{"formula": "Na₄NiSb₂O₈", "sg": "P2₁/c, no. 14", "xc": "Boltzmann equation in r2SCAN+U", "wave-like tunneling fraction of the lattice thermal conductivity at 300 K from the Boltzmann transport equation with r2SCAN+U [%]": 26.00, "mean relative phonon linewidth at 300 K (r2SCAN+U) [%]": 3.5}
{"formula": "triclinic nickel metavanadate", "xc": "Boltzmann equation in r2SCAN+U", "wave-like tunneling fraction of the lattice thermal conductivity at 300 K from the Boltzmann transport equation with r2SCAN+U [%]": 9.20, "average frequency-normalised phonon broadening at 300 K from r2SCAN+U Boltzmann transport calculations [%]": 1.66}
{"formula": "O'3-sodium nickelate", "xc": "Boltzmann equation in r2SCAN+U", "wave-like tunneling fraction of the lattice thermal conductivity at 300 K from the Boltzmann transport equation with r2SCAN+U [%]": 1.23, "mean relative phonon linewidth at 300 K (r2SCAN+U) [%]": 1.6}
{"formula": "RbNaCoO3", "sg": "C2/c", "xc": "Boltzmann equation in r2SCAN+U", "wave-like tunneling fraction of the lattice thermal conductivity at 300 K from the Boltzmann transport equation with r2SCAN+U [%]": 6.15, "average frequency-normalised phonon broadening at 300 K from r2SCAN+U Boltzmann transport calculations [%]": 2.56}
{"formula": "Ni₁₅Ti₄O₂₄", "sg": "P3̄m1, no. 164", "xc": "Boltzmann equation in r2SCAN+U", "wave-like tunneling fraction of the lattice thermal conductivity at 300 K from the Boltzmann transport equation with r2SCAN+U [%]": 4.92, "average frequency-normalised phonon broadening at 300 K from r2SCAN+U Boltzmann transport calculations [%]": 1.37}
{"formula": "Y₃MoO₆", "sg": "R3̄, no. 148", "xc": "Boltzmann equation in r2SCAN+U", "wave-like tunneling fraction of the lattice thermal conductivity at 300 K from the Boltzmann transport equation with r2SCAN+U [%]": 2.98, "mean relative phonon linewidth at 300 K (r2SCAN+U) [%]": 1.1}
{"formula": "K2Cu3Ge5O14", "sg": "P-1", "xc": "Boltzmann equation in r2SCAN+U", "wave-like tunneling fraction of the lattice thermal conductivity at 300 K from the Boltzmann transport equation with r2SCAN+U [%]": 21.02, "mean relative phonon linewidth at 300 K (r2SCAN+U) [%]": 3.5}
{"formula": "CrO(PO₄)", "sg": "P4/n, no. 85", "xc": "Boltzmann equation in r2SCAN+U+rVV10", "wave-like tunneling fraction of the lattice thermal conductivity at 300 K from the Boltzmann transport equation with r2SCAN+U [%]": 2.39, "mean phonon linewidth normalized by frequency (Γ/ω) at T = 300 K in r2SCAN+U with dispersion corrections [%]": 1.1}
{"formula": "delafossite cuprous ferrite", "sg": "R3̄m, no. 166", "xc": "Boltzmann equation in r2SCAN+U", "wave-like tunneling fraction of the lattice thermal conductivity at 300 K from the Boltzmann transport equation with r2SCAN+U [%]": 0.74, "mean relative phonon linewidth at 300 K (r2SCAN+U) [%]": 2.0}
{"formula": "ZrVCl₆", "sg": "P3̄1c, no. 163", "xc": "Boltzmann equation in r2SCAN+U+rVV10", "wave-like tunneling fraction of the lattice thermal conductivity at 300 K from the Boltzmann transport equation with r2SCAN+U [%]": 6.97, "mean phonon linewidth normalized by frequency (Γ/ω) at T = 300 K in r2SCAN+U with dispersion corrections [%]": 1.8}
{"formula": "VSbO₅", "sg": "C2/c, no. 15", "xc": "Boltzmann equation in r2SCAN+U", "wave-like tunneling fraction of the lattice thermal conductivity at 300 K from the Boltzmann transport equation with r2SCAN+U [%]": 9.00, "r2SCAN+U Boltzmann-transport phonon thermal conductivity anisotropy factor (highest/lowest direction) at T = 300 K": 1.83, "lowest directional κL at 300 K (r2SCAN+U, phonon BTE) [W/(m·K)]": 3.16, "average frequency-normalised phonon broadening at 300 K from r2SCAN+U Boltzmann transport calculations [%]": 2.50, "κl,avg at T = 300 K from r²SCAN+U [W/(m·K)]": 4.30}
{"formula": "NaFeSnO₄", "sg": "Pmc2₁, no. 26", "xc": "Boltzmann equation in r2SCAN+U", "wave-like tunneling fraction of the lattice thermal conductivity at 300 K from the Boltzmann transport equation with r2SCAN+U [%]": 7.01, "mean relative phonon linewidth at 300 K (r2SCAN+U) [%]": 1.9}